When the (100) surface of Rb2PdN2O4Cl2 (space group Cmce) (7.6 Å film) is calculated with r²SCAN, the electron affinity is 3.18 eV.

We ran LDA on the (11-20) surface plane of BiSbSnZn (space group R3m, no. 160) (thickness t = 9.1 Å) and found that its work function is 4.56 eV.

We ran r²SCAN+rVV10 on elemental tin (Sn) (space group P4$_3$2$_1$2, no. 96) and found that its median energy of the optical transitions is 1.801 eV.

We ran PBEsol on a Pb substitutional on Sc in a sheet of scandium sesquiselenide (Sc$_2$Se$_3$) (1/14 substitution) (remark: doubtful) and found that its ionization energy is 6.14 eV.

When a Ba substitutional on K in Ir$_2$K$_3$O$_6$ (space group R-3, no. 148) (1/12 substitution) is calculated with r²SCAN, the lattice constant a is 10.81 Å, the lattice constant c is 10.61 Å, the mean distance from the doped site to its 6 nearest neighbours is 2.683 Å and the change in volume per atom is 0.095 %.

When neutral antisite Pt on the Ni sublattice (site 2 of 3) in Ge$_4$Ni$_3$PtRu$_3$ (space group P3m1, no. 156) (33 atoms per supercell, pure elements as reference) is calculated with SOGGA (remark: doubtful: it includes the strain energy of another functional's geometry), the defect formation energy is 0.30 eV.

When the (110) surface of HfZr4Ag (space group P4/mmm) (6.6 Å film) is calculated with r²SCAN, the computed band gap is 0.00 eV.

When the (110) surface plane of CaSnSr (space group F-43m, no. 216) (thickness t = 8.2 Å) is calculated with WC (remark: doubtful: it includes the strain energy of another functional's geometry), the surface energy is 0.61 J/m2.

We ran r²SCAN on a neutral Ge vacancy (site 1 of 2) in HfGe2SiO8 (space group Pm) (48-atom cell) and found that its mean outward shift of the defect site's first shell of neighbours is 0.158 Å and its largest shift of a host atom is 0.273 Å.

We ran HISS on the (001) surface plane of AuCa$_6$Pt$_5$ (space group Immm, no. 71) (thickness t = 7.3 Å) (remark: doubtful) and found that its density of states within about 0.2 eV of the Fermi level is 0.219 states/eV per atom.

We ran r²SCAN on a neutral Sb monovacancy in ordered GaP$_{0.2}$As$_{0.4}$Sb$_{0.4}$ (space group I-4m2, no. 119) (supercell size: 30 atoms) and found that its mean outward shift of the defect site's first shell of neighbours is -0.275 Å and its largest shift of a host atom is 0.631 Å.

We ran r²SCAN on a neutral S monovacancy (next to 1 Ta) in a sheet of PtS$_6$SnTa (supercell size: 27 atoms) and found that its density of states within about 0.4 eV of the Fermi level is 0.312 states/eV per atom.

When YCuSb2 (space group P4/nmm) is calculated with r²SCAN+rVV10 (remark: doubtful: it includes the strain energy of another functional's geometry), the energy of formation is -0.72 eV/atom.

We ran r²SCAN+D3(BJ) on a sheet of VOF2 (space group Imm2) (1 layer) and found that its cleavage energy is 0.29 J/m2.

We ran HISS on ordered Ga$_{0.8}$Al$_{0.2}$Sb (space group I-4, no. 82) and found that its computed band gap is 1.43 eV. As measured, Ga0.8Al0.2Sb (alloy, F-43m) has a band gap of 0.94 eV (300 K, cast ingot, p-type 8.6e17 to 2.8e18 cm-3, optical).

When the (001) surface plane of orthorhombic yttrium indate (thickness t = 10.9 Å) is calculated with HSE06, the surface energy is 1.37 J/m2.

We ran HSE06+D3(BJ) on a Sn substitutional on P in H$_4$IP (space group P4/nmm, no. 129) (1/8 substitution) (remark: doubtful: it includes the strain energy of another functional's geometry) and found that its substitution energy is 3.65 eV.

When CaIr$_2$Nb$_2$ (space group I4/mmm, no. 139) is calculated with PBEsol, the density of states within about 0.4 eV of the Fermi level is 0.523 states/eV per atom.

When the (010) surface plane of Cu$_7$Ni$_3$ (space group C2/m, no. 12) (thickness t = 3.5 Å) is calculated with PBEsol, the surface energy is 2.11 J/m2.

When Mg4Pd5Sn6 (space group Cm) is calculated with r²SCAN+SOC, the density of states within about 0.4 eV of the Fermi level is 0.379 states/eV per atom.

When NbMo8 (space group I4/mmm) is calculated with r²SCAN+D3(BJ), the density of states within about 0.2 eV of the Fermi level is 0.499 states/eV per atom.

When ordered NbMnRuAl$_{0.25}$Ga$_{0.75}$ (space group P-43m, no. 215) is calculated with PBEsol, the density of states within about 0.4 eV of the Fermi level is 0.838 states/eV per atom, the spin polarisation near the Fermi level is -62.53 %, the largest spin moment on one atom is 0.932 μB and the energy of mixing from NbMnRuGa and NbMnRuAl in the F-43m structure is -0.398 meV/atom.

When Pb substituting for Al in CoPt2Al (space group P4/mmm) (1 in 8) is calculated with r²SCAN, the spin polarisation near the Fermi level is -48.76 % and the largest spin moment on one atom is 1.949 μB.

We ran HISS on the (100) surface of Mg3Y2Co2 (space group Cmmm) (7.4 Å film) and found that its computed band gap is 0.00 eV.